## inward diffusion of N at the Ru(10-11) surface, the most weakly bound atom of an adsorbed layer of 4.5 N atoms/nm² (3 per cell), with the others left on the surface, from its most stable site on the surface to that up to 2.15 Å deep
rev-vdW-DF2 + harmonic transition-state theory results
remark: not checked against measurements
log₁₀[k(200 °C)/s⁻¹]: -5.5
log₁₀[k(300 °C)/s⁻¹]: -2.2
log₁₀[k(400 °C)/s⁻¹]: 0.0